Calculated properties

crystal; space group; case; method; remark; result
In-Ga-Zn oxide (amorphous, 2:1:3 metal atomic ratio); -; "Zn atom (bonded to 4 O; 3.65 Å from the defect) at interstitial H (charge -1; as H on metal; nearest metals Zn at 1.7 Å, Zn at 1.7 Å, Zn at 2.5 Å, Zn at 2.7 Å and In at 3.0 Å)"; HSE06 on r2SCAN geometries; "such values missed their lab check; a learned potential made the glass; usually not the lowest form at this charge; includes a lasting rearrangement of the glass"; quadrupole coupling C_Q of ⁶⁷Zn 37.0 MHz
rutile SnO2(110) hydroxylated to 4.7 terminal OH and 4.7 bridging OH per nm²; -; "O atom (in HO2; bonded to H and O; accepting an H bond from O, donating an H bond to O) of the adsorbed product of the step OH* + H2O2 → OOH* + H2O, areal coverage of 0.78 per square nanometer"; HSE06 ΔSCF on r2SCAN+rVV10 geometries; "its lab check passed, but had no case like this; the product may have lower forms"; "core-level O 1s binding energy (from the vacuum level of the adsorbate-free surface, calibrated to one measured line) 538.52 eV; core-level O 1s binding-energy shift (relative to the substrate's own line) 2.49 eV"
amorphous Si3N4 with 4.3 NH2 and 4.3 NH per nm²; -; "band of the antisymmetric N-H stretch of NH2 bonded to Si (the higher in wavenumber of 2 such; one mode per cell) at the reacting site before the step N-H* + HfCl4 → N-HfCl3* + HCl, 1.2 nm² cell"; rev-vdW-DF2; one small patch, and a learned potential made the glass; mean length of the stretching bonds 1.020 Å
reaction Al(CH3)(Cp)* → Al(CH3)* + (Cp)* on Al/Rh-terminated RhAl(110); -; -; harmonic transition-state theory on optB88-vdW//rev-vdW-DF2; "the same calculation in rev-vdW-DF2 missed its lab check on barriers; an adsorbate's ring lies on the surface, and has nearly left its metal"; "log10 of the forward rate constant in s⁻¹ (200 °C) 11.0; log10 of the forward rate constant in s⁻¹ (300 °C) 11.5; log10 of the forward rate constant in s⁻¹ (400 °C) 11.8"
otherwise H-covered Si(001)-2×1; -; band of the antisymmetric deformation of CH3 bonded to Si (2 modes per cell) at the reacting site after the step SiH3CH3(g) → SiH3* + CH3* (at the two atoms of one dimer (bare Si and bare Ge)), 2.4 nm² cell; rev-vdW-DF2; "not checked against measurements; the product may have lower forms"; infrared intensity (per cell, field normal to the surface) 0.9 km/mol
the reaction Mo((CH3)3CN)2(N(CH3)2)2(g) + 2 SiH4(g) → MoSi2(s) + 2 CH3C(CH2)CH3(g) + 4 HCN(g) + 9 H2(g); -; -; rev-vdW-DF2; this method missed its lab check, putting depositions too far uphill; "electronic reaction energy 7.10 eV; reaction free energy with each gas at 1 bar (200 °C) -2.21 eV; reaction free energy with each gas at 1 bar (300 °C) -3.82 eV; reaction free energy with each gas at 1 bar (400 °C) -5.45 eV"
a-GaZnO (Ga:Zn = 2:1); -; "O atom (neighbours Ga at 1.85 Å (which has 4 O), Ga at 1.87 Å (4 O), Ga at 1.92 Å (4 O); 3.99 Å from the defect) at an O vacancy (charge +2; the missing O was bonded to 2 Ga and 1 Zn; nearest metals Ga at 2.1 Å, Zn at 2.1 Å, Ga at 2.5 Å, Zn at 2.8 Å and Ga at 3.1 Å), broadened by 1 eV, energy scale aligned to the experimental peak of ZnO"; r2SCAN with a full core hole; "such values missed their lab check; a learned potential made the glass; includes a lasting rearrangement of the glass"; "onset of the O K-edge absorption (where the cross-section reaches 0.25 Mb) 532.94 eV; centroid of the O K-edge absorption (over 528 to 548 eV) 539.01 eV; peak energy of the O K-edge absorption (1st of 2 peaks) 536.1 eV; peak energy of the O K-edge absorption (2nd of 2 peaks) 543.6 eV"
Ag; #225; [100] tensile deformation with full transverse and shear relaxation; RPBE; "not checked against measurements; in r2SCAN an instability sets in before the peak"; engineering tensile strain at the peak stress 32.5 %
Sn4AuNi2; #166; monocrystalline, zero surface specularity, mean over crystallographic orientations; r2SCAN + spin-orbit coupling + a Boltzmann size-effect model; "not checked against measurements; its bulk resistivity comes from a calculation that missed its lab check"; "square-wire resistivity at 295 K (5 nm wide) 45.5 μΩ cm; square-wire resistivity at 295 K (10 nm wide) 28.6 μΩ cm; square-wire resistivity at 295 K (20 nm wide) 20.1 μΩ cm; square-wire resistivity at 295 K (50 nm wide) 15.0 μΩ cm"
gaseous SbMe2(NEtMe); -; name: (ethylmethylamido)dimethylantimony; G0W0@ωB97X-D3(BJ)//ωB97X-D3(BJ); not checked against measurements; "binding energy of occupied level 8 (counted from the highest, with levels of like energy grouped) 14.1 eV; binding energy of occupied level 9 (counted from the highest, with levels of like energy grouped) 14.3 eV; binding energy of occupied level 10 (counted from the highest, with levels of like energy grouped) 14.8 eV; binding energy of occupied level 11 (counted from the highest, with levels of like energy grouped) 15.4 eV; binding energy of occupied level 12 (counted from the highest, with levels of like energy grouped) 15.5 eV; binding energy of occupied level 13 (counted from the highest, with levels of like energy grouped) 17.0 eV"
Co; Fm-3m; N-N pair (interstitial N), 108-site supercell; r2SCAN meta-GGA; "not checked against measurements; r2SCAN overstates cobalt's moment; only an order of magnitude, with no vibrational entropy"; "log10 of the equilibrium pairing constant (the pairs' concentration over the product of the lone atoms', all per host atom, in dilute solution at 100 °C) 3.3; log10 of the equilibrium pairing constant (the pairs' concentration over the product of the lone atoms', all per host atom, in dilute solution at 400 °C) 2.1"
amorphous In-Ga-Zn oxide (In:Ga:Zn = 10:1:1); -; "O atom (bonded to 3 In and 1 Ga; to 2 In and 1 Ga without the defect; 2.43 Å from the defect) at interstitial H (charge -1; as H on metal; nearest metals Zn at 1.9 Å, Ga at 2.0 Å, In at 2.1 Å, In at 3.1 Å and In at 3.1 Å)"; r2SCAN meta-GGA; "not checked against measurements; a learned potential made the glass; usually not the lowest form at this charge; without the cell's charged background, about 0.2 eV higher per unit of positive charge; with the core hole its sign may differ"; "initial-state O 1s binding-energy shift (relative to its element's mean in the defect-free film) 0.14 eV; initial-state O 1s binding-energy shift (relative to the same atom without the defect) 0.12 eV"
wurtzite AlN; P63mc; Ga on Al's site next to Li on Al's site, charge +1, spin 3/2, about Cs symmetry, nucleus: Ga with 4 N at 1.92 to 1.96 Å, part of the defect, 3.8 Å from the atom with the most spin; PBEsol on HSE06 geometries; the isotropic part lacks core polarization; "isotropic ⁶⁹Ga hyperfine coupling a -25.5 MHz; axial ⁶⁹Ga hyperfine coupling b (A∥ = a + 2b) 1.25 MHz"
HCOOH adsorbed on Rh(111) precovered with 1.9 (EtCp) per nm²; -; 1.57 nm² cell; rev-vdW-DF2; -; "shortest bond from adsorbate O to surface Rh 2.23 Å; longest O-C bond length within the adsorbate 1.31 Å; C-H bond length within the adsorbate 1.11 Å; O-H bond length within the adsorbate 1.05 Å"
4H-SiC; -; defect pair of an O interstitial defect and a Sc dopant on a Si site, 4H, charge +1, spin 1, on the quasi-cubic Si site, C1 symmetry; HSE06 hybrid DFT; "such values missed their lab check; the ground state is unsure; not corrected for spin contamination; D's sign means little"; "zero-field splitting D (spin-spin part only) 1449 MHz; size of the zero-field splitting E (spin-spin part only) 442 MHz"
c-BN:Si (F-43m) with Si_N on 3.12% of N sites, 2.7×10²¹ cm⁻³; -; neutral dopants in a periodic supercell, lattice constants fixed at the undoped r2SCAN values, 3m site symmetry, without SOC; TASK on r2SCAN geometries; "not checked against measurements; another form is close in energy, and other methods may prefer it"; "computed mean energy of the second-lowest minority-spin impurity band in the gap (above the valence band edge) 3.03 eV; computed bottom of the second-lowest minority-spin impurity band in the gap (above the valence band edge) 2.74 eV; computed top of the second-lowest minority-spin impurity band in the gap (above the valence band edge) 3.31 eV; filling of the second-lowest minority-spin impurity band in the gap 0.0 %; share on Si of the second-lowest minority-spin impurity band in the gap 27 %; share on Si's neighbors of the second-lowest minority-spin impurity band in the gap 32 %"